With r2SCAN, we obtain for Sr-doped polar orthorhombic (Pca2_1) ZrO₂ with Sr on 3.12% of cation sites, compensating vacancies on 1.56% and uncompensated vacancies on 3.12% of the O sites (unstressed, one Zr₃₁SrO₆₁ SQS, uniform polarization inversion, SA-type oxygen displacement across the cation planes, Pbcm structure on the path) (remark: the same calculation in r2SCAN+rVV10 missed its lab check; real films switch at far lower fields) an intrinsic coercive field from the maximum slope of the switching path, forward of 14.2 MV/cm and an E_c,int from the path's maximum slope, backward direction of 13.6 MV/cm.
Calculations on substitutional aluminum on the silicon site neighboring an oxygen vacancy in alpha-quartz SiO₂ (M_tot = 0 μ_B at q = +1, M_tot = 1 μ_B at q = 0, metastable state at q = +1) with r2SCAN (remark: it has rearranged away from the named sites; one charge is never the lowest (negative U)) yield a ΔQ (+1/0) of 9.07 amu^½ Å and a maximum displacement of any atom between the q = +1 and q = 0 geometries of 1.16 Å.
With rev-vdW-DF2//r²SCAN+rVV10, we obtain for the reaction O-H* + Ta(NMe2)5 → O-Ta(NMe2)4* + HNMe2 (first ligand exchange) on amorphous InGaZnO₄ with 6.9×10¹⁴ OH/cm² (surface cell area 1.16 nm²) (remark: not checked against measurements; one patch of a glass that a learned potential made) an adsorption energy before reaction (negative if bound) of -1.54 eV.
Calculations on an O atom (bonded to 3 Ga; to 2 Ga without the defect; 3.78 Å from the defect) at an O vacancy (charge +2; the missing O was bonded to 3 Ga; nearest metals Ga at 2.3 Å, Ga at 2.3 Å, Ga at 2.5 Å, Ga at 3.1 Å and Ga at 3.1 Å) in Ga₂O₃ (amorphous) with r2SCAN (remark: not checked against measurements; a learned potential made the glass; without the cell's charged background, about 0.2 eV higher per unit of positive charge; with the core hole its sign may differ) yield an initial-state contribution to the O 1s binding energy shift from the average over O atoms in the defect-free film of 0.48 eV and an initial-state O 1s core-level binding energy shift relative to the same atom in the defect-free structure of 0.88 eV.
With rev-vdW-DF2, we obtain for an ordered monolayer of the amine C10H6F17N (R-NH2 → RNH2*, R = 1H,1H,2H,2H-perfluorodecyl) on pristine (110) face of RuAl (grafting density 2.66 molecules/nm², 1 per simulation cell) (remark: this kind of calculation missed its lab check; r2SCAN+rVV10's magnetism here may be an artefact) a molecular layer thickness, taken as the vertical distance from the uncoated surface's top atom to the layer's top atom, H not counted of 11.3 Å.
With HSE06, we obtain for substitutional aluminum neighboring substitutional boron in diamond (C) (charge -1, spin 1/2, about C3v symmetry, nucleus: C with 4 C at 1.52 to 1.54 Å, 3.68 Å from the atom with the most spin, mean of 3 alike) a smallest-magnitude principal value of the ¹³C hyperfine tensor of 11.7 MHz, a middle principal component of the carbon-13 HFC tensor (ordered by magnitude) of 11.9 MHz, a ¹³C hyperfine principal value A_zz (largest in magnitude) of 17.1 MHz and a core-polarization contribution to the ¹³C isotropic hyperfine coupling constant of -1.34 MHz.
With optB86b-vdW on r²SCAN geometries, we obtain for substitutional platinum on the molybdenum site in Mo₂N [I4₁/amd] (remark: not checked against measurements; the host's order may not be its lowest; the perfect host can distort, which makes this less sure; may not be converged with the cell's size) a solution energy of Pt relative to bulk Pt and bulk Mo of 1.15 eV.
Calculations on a 6-layer stack of BN in Ab Ca Bc Ca Ab Bc stacking (atomic planes listed from the bottom, A/B/C for anions and a/b/c for cations) with LDA (remark: not checked against measurements; the LDA lacks long-range dispersion) yield a binding energy per pair of adjacent layers of 10.28 meV/Å².
With r²SCAN+rVV10, we obtain for an MFM capacitor at V = 0 (film: Pca21 HfO₂ (001), both electrodes: Mo (110)) (8 cation planes thick, bcc Mo strained to fit the film, abrupt single-domain model, polarization counted from cubic fluorite, with 1 O removed for each outermost cation at its top interface, polarized away from the top interface) (remark: not checked against measurements; an energy is sensitive to the k-mesh; includes any change in the interface's reconstruction) an energy relative to the stoichiometric interface (O₂ reference at 0 K, uncorrected) of 4.56 eV per O removed.
Calculations on antipolar orthorhombic (Pbca) ZrO₂ co-doped with 6.25 cat.% La and 3.12 cat.% Mo (fully relaxed, single Zr₂₉La₂MoO₆₄ SQS) with r2SCAN (remark: not checked against measurements) yield a smallest pseudocubic lattice constant of 5.085 Å, a pseudocubic lattice parameter b_pc, with a_pc ≤ b_pc ≤ c_pc of 5.134 Å and a pseudocubic long-axis length of 5.292 Å.
With r2SCAN, we obtain for an In atom (with a share of the trapped electrons; neighbours O at 2.09, 2.16, 2.33 and 2.50 Å; nearest metal In at 2.88 Å; 5.89 Å from the defect) at interstitial H (charge -1; as a hydroxyl; nearest metals In at 2.4 Å, In at 2.7 Å, In at 2.8 Å, Ga at 2.9 Å and In at 3.4 Å) in amorphous 10:1:1 indium-gallium-zinc oxide (remark: a learned potential made the glass; the structure isn't a minimum in HSE06; it may ionize in a larger cell; metals trap two of the electrons, and in HSE06 such forms are almost never as stable as charge +1; includes a lasting rearrangement of the glass) an excess s-electron population in the atomic sphere over that of the same atom in the absence of the defect of 0.17.
With r²SCAN+rVV10//rev-vdW-DF2, we obtain for adsorbed SiHCl₂ on the Si-terminated (10-12) surface of NbSi₂ at a preadsorbed Si coverage of 13.7 atoms nm⁻² (1.53 nm² surface supercell) (remark: the same calculation in rev-vdW-DF2 missed its lab check on clean surfaces; the surface itself rearranges; the layer has a lower arrangement that the search missed) an E_f [HCl(g)/SiH₄(g)/H₂(g) reference] of -2.67 eV and a shift in adsorption energy vs. the clean surface (positive if weaker) of -0.09 eV.